harmonic transition-state theory on r²SCAN+rVV10//rev-vdW-DF2 run on reaction Ru(cyclo[CCHCHCHCH])(Cp)* → Ru(Cp)* + cyclo[CCHCHCHCH]* on Al/Ru-terminated RuAl(110) (remark: the same calculation in rev-vdW-DF2 missed its lab check on barriers; an adsorbate's ring lies on the surface, and has nearly left its metal; the barrier may be too low, as DFT didn't follow the whole path; the slab's lower magnetic state isn't used) finished: log10 of the forward rate constant in s⁻¹ (200 °C) = 6.6, log10 of the forward rate constant in s⁻¹ (300 °C) = 7.8, log10 of the forward rate constant in s⁻¹ (400 °C) = 8.6
harmonic transition-state theory on rev-vdW-DF2 run on reaction Ru(EtCp)(dmpd)* → Ru(dmpd)* + (EtCp)* on Ru(10-11), dmpd: 2,4-dimethylpentadienyl (remark: this method missed its lab check on barriers; a lower path, on which other bonds change too, may exist; DFT didn't follow the whole path) finished: log10 of the forward rate constant in s⁻¹ (200 °C) = -0.2, log10 of the forward rate constant in s⁻¹ (300 °C) = 2.2, log10 of the forward rate constant in s⁻¹ (400 °C) = 3.9, log10 of the backward rate constant in s⁻¹ (300 °C, per site at unit coverages) = -27.9, log10 of the reaction probability per collision from the gas (300 °C) = -0.1
harmonic transition-state theory on rev-vdW-DF2 run on reaction Si₃H₈* → SiH₃SiHSiH₃* + H* on Si-terminated CoSi₂(111) precovered with 4.0 (Cp) per nm², 1.49 nm² cell (remark: this method missed its lab check on clean surfaces' barriers; the layer has a lower arrangement that the search missed; the barrier may be too high, as the path starts above the reactants' lowest state) finished: log10 of the forward rate constant in s⁻¹ (200 °C) = -4.6, log10 of the forward rate constant in s⁻¹ (300 °C) = -1.8, log10 of the forward rate constant in s⁻¹ (400 °C) = 0.1, log10 of the reaction probability per collision from the gas (300 °C, if the layer doesn't block it) = -13.5
harmonic transition-state theory on optB88-vdW//rev-vdW-DF2 run on reaction Ni(acac)2* → Ni(acac)* + acac* on Ni/Si-terminated NiSi(111) precovered with 3.9 I per nm², 1.54 nm² cell, acac: acetylacetonate (remark: the same calculation in rev-vdW-DF2 missed its lab check on clean surfaces' barriers; no saddle, and the path may rise further; may be too fast, as any rise to the separated fragments isn't counted; DFT didn't follow the whole path) finished: log10 of the forward rate constant in s⁻¹ (200 °C) = 10.4, log10 of the forward rate constant in s⁻¹ (300 °C) = 10.8, log10 of the forward rate constant in s⁻¹ (400 °C) = 11.2, log10 of the reaction probability per collision from the gas (300 °C, if the layer doesn't block it) = 0.0
harmonic transition-state theory on optB88-vdW//rev-vdW-DF2 run on surface reaction CO₂(a) → CO(a) + O(a) on Mo(321) at a pre-existing CO coverage of 9.0 nm⁻², 1.11 nm² cell (remark: the same calculation in rev-vdW-DF2 missed its lab check on clean surfaces' barriers; the layer rearranges into a higher form than its reference, and a lower one may exist; the layer has a lower arrangement that the search missed; the barrier may be far too high, as the path may not begin at the reactant's lowest pose; the search may have missed a lower arrangement of the layer) finished: log10 of the forward rate constant in s⁻¹ (200 °C) = 7.5, log10 of the forward rate constant in s⁻¹ (300 °C) = 8.7, log10 of the forward rate constant in s⁻¹ (400 °C) = 9.5
harmonic transition-state theory on r²SCAN+rVV10//rev-vdW-DF2 run on CHCHCCHC* dissociation into CHCCHC* and CH* on Rh(100) (remark: the same calculation in rev-vdW-DF2 missed its lab check on barriers) finished: log10 of the forward rate constant in s⁻¹ (200 °C) = 3.6, log10 of the forward rate constant in s⁻¹ (300 °C) = 5.3, log10 of the forward rate constant in s⁻¹ (400 °C) = 6.5, log10 of the backward rate constant in s⁻¹ (300 °C, per site at unit coverages) = -1.7
harmonic transition-state theory on optB88-vdW//rev-vdW-DF2 run on Ir(C₂H₄)₂* dissociation into Ir(C₂H₄)* and C₂H₄* on Ir(100) (remark: the same calculation in rev-vdW-DF2 missed its lab check on barriers; a bond is so stretched that an adsorbate may be little more than its pieces) finished: log10 of the forward rate constant in s⁻¹ (200 °C) = 10.9, log10 of the forward rate constant in s⁻¹ (300 °C) = 11.2, log10 of the forward rate constant in s⁻¹ (400 °C) = 11.4
harmonic transition-state theory on rev-vdW-DF2 run on the reaction NH3* + O* → NH2* + OH* on Al-terminated NiAl(100) (remark: this method missed its lab check on barriers; a lower minimum lies just before the saddle) finished: log10 of the forward rate constant in s⁻¹ (200 °C, per site at unit coverages) = 13.0, log10 of the forward rate constant in s⁻¹ (300 °C, per site at unit coverages) = 12.8, log10 of the forward rate constant in s⁻¹ (400 °C, per site at unit coverages) = 12.6
harmonic transition-state theory on rev-vdW-DF2 run on the reaction Mo(OH)Cl4* + H* → MoCl4* + H2O* on Mo/Si-terminated tetragonal MoSi2(110) (remark: this method missed its lab check on barriers; the saddle is only one stage's, and another may be higher; DFT didn't follow the whole path) finished: log10 of the forward rate constant in s⁻¹ (200 °C, per site at unit coverages) = 1.1, log10 of the forward rate constant in s⁻¹ (300 °C, per site at unit coverages) = 3.2, log10 of the forward rate constant in s⁻¹ (400 °C, per site at unit coverages) = 4.6, log10 of the backward rate constant in s⁻¹ (300 °C, per site at unit coverages) = 3.9
harmonic transition-state theory on optB88-vdW//rev-vdW-DF2 run on reaction Zr(CH3CH(CH2)CH3)I3* + H* → ZrI3* + CH3CH(CH3)CH3* on Al-terminated D023-ZrAl3(110) (remark: the same calculation in rev-vdW-DF2 missed its lab check on barriers) finished: log10 of the forward rate constant in s⁻¹ (200 °C, per site at unit coverages) = 5.7, log10 of the forward rate constant in s⁻¹ (300 °C, per site at unit coverages) = 7.1, log10 of the forward rate constant in s⁻¹ (400 °C, per site at unit coverages) = 8.0, log10 of the backward rate constant in s⁻¹ (300 °C, per site at unit coverages) = 5.6
harmonic transition-state theory on optB88-vdW//rev-vdW-DF2 run on dissociation of adsorbed cyclo[CH(SiH₃)CHCHCHCH] into cyclo[CH(SiH₂)CHCHCHCH]* and H* on Si/Ti-terminated Ti₅Si₃(0001) (remark: the same calculation in rev-vdW-DF2 missed its lab check on barriers; the program warned about an electronic state; it probably has a faster way to split) finished: log10 of the forward rate constant in s⁻¹ (200 °C) = 9.2, log10 of the forward rate constant in s⁻¹ (300 °C) = 9.8, log10 of the forward rate constant in s⁻¹ (400 °C) = 10.3, log10 of the backward rate constant in s⁻¹ (300 °C, per site at unit coverages) = -1.0, log10 of the reaction probability per collision from the gas (300 °C) = 0.0
harmonic transition-state theory on RPBE//rev-vdW-DF2 run on the reaction AlI3* → AlI2* + I* on Al/Co-terminated CoAl(110) precovered with 6.6 CO per nm², 0.91 nm² cell (remark: the saddle has no imaginary mode on a rigid slab; the layer rearranges into a higher form than its reference, and a lower one may exist; may be too fast, as any rise to the separated fragments isn't counted; the reactant is unbound in this method, so this means little) finished: log10 of the forward rate constant in s⁻¹ (200 °C) = -0.8, log10 of the forward rate constant in s⁻¹ (300 °C) = 1.4, log10 of the forward rate constant in s⁻¹ (400 °C) = 3.0
harmonic transition-state theory on r²SCAN+rVV10//rev-vdW-DF2 run on the reaction Cu(hfac)(vtms)* → Cu(hfac)* + vtms* on Al-terminated θ-CuAl2(001) precovered with 1.6 CH3CH(CH2)CH3 per nm², 1.83 nm² cell, hfac: hexafluoroacetylacetonate, vtms: vinyltrimethylsilane, SiC5H12 (remark: the same calculation in rev-vdW-DF2 missed its lab check on clean surfaces' barriers; the layer has a lower arrangement that the search missed; the barrier may be too high, as the path starts above the reactants' lowest state; the saddle has no imaginary mode on a rigid slab; the layer rearranges into a lower form than its reference; may be too fast, as any rise to the separated fragments isn't counted) finished: log10 of the forward rate constant in s⁻¹ (200 °C) = 3.2, log10 of the forward rate constant in s⁻¹ (300 °C) = 5.0, log10 of the forward rate constant in s⁻¹ (400 °C) = 6.3, log10 of the reaction probability per collision from the gas (300 °C, if the layer doesn't block it) = 0.0
harmonic transition-state theory on r²SCAN+rVV10//rev-vdW-DF2 run on reaction SiCH3* → CH3* + Si* on Sc/Si-terminated ScSi(010) (axes c < a < b) (remark: the same calculation in rev-vdW-DF2 missed its lab check on barriers) finished: log10 of the forward rate constant in s⁻¹ (200 °C) = 8.0, log10 of the forward rate constant in s⁻¹ (300 °C) = 9.1, log10 of the forward rate constant in s⁻¹ (400 °C) = 9.8, log10 of the backward rate constant in s⁻¹ (300 °C, per site at unit coverages) = 4.6
harmonic transition-state theory on r²SCAN+rVV10//rev-vdW-DF2 run on elementary step Al(CH₃)₂Cl₂(ads) + Cu(ads) → Al(CH₃)Cl₂(ads) + Cu(CH₃)(ads) on η2-CuAl(001) (Al/Cu termination, axes b < c < a) (remark: the same calculation in rev-vdW-DF2 missed its lab check on barriers; the saddle is only one stage's, and another may be higher; DFT didn't follow the whole path) finished: log10 of the forward rate constant in s⁻¹ (200 °C, per site at unit coverages) = 6.5, log10 of the forward rate constant in s⁻¹ (300 °C, per site at unit coverages) = 7.5, log10 of the forward rate constant in s⁻¹ (400 °C, per site at unit coverages) = 8.2, log10 of the backward rate constant in s⁻¹ (300 °C, per site at unit coverages) = 0.3
harmonic transition-state theory on optB88-vdW//rev-vdW-DF2 run on dissociation of adsorbed CH₃I into adsorbed CH₃ and I on Si/Ti-terminated C54 TiSi₂(131) (a < b < c setting) (remark: the same calculation in rev-vdW-DF2 missed its lab check on barriers) finished: log10 of the forward rate constant in s⁻¹ (200 °C) = 8.6, log10 of the forward rate constant in s⁻¹ (300 °C) = 9.2, log10 of the forward rate constant in s⁻¹ (400 °C) = 9.6, log10 of the backward rate constant in s⁻¹ (300 °C, per site at unit coverages) = -3.7, log10 of the reaction probability per collision from the gas (300 °C) = 0.0